clean Ta(110), ordered monolayer of the phosphonic acid C6H7O3P (R-PO(OH)2 → RPO3* + H2, R = phenyl), molecules packed at 3.72 per nm², 2 to a cell / rev-vdW-DF2 / mean number of surface anchoring bonds 5 per molecule / mean O_ads–Ta_surf bond length 2.24 angstrom
unfunctionalized NiAl(110), ordered monolayer of the thiol C7H8S (R-SH → RS* + ½ H2, R = benzyl), molecules packed at 3.46 per nm², 2 to a cell / rev-vdW-DF2 / mean number of surface anchoring bonds 2 per molecule / mean S_ads–Ni_surf bond length 2.27 angstrom / mean S_ads–Al_surf bond length 2.35 angstrom
4H-SiC(0001), with one OH on each top Si atom, ordered monolayer of the silanetriol C2H8O3Si (O-H* + R-Si(OH)3 → O-Si(OH)2R* + H2O, R = ethyl), 4.07 molecules per nm², 1 per cell / rev-vdW-DF2 (remark: on the hexagonally stacked one of this polytype's two terraces; the silanes aren't cross-linked) / mean number of surface anchoring bonds 1 per molecule / d(Si_mol–O_surf) 1.64 angstrom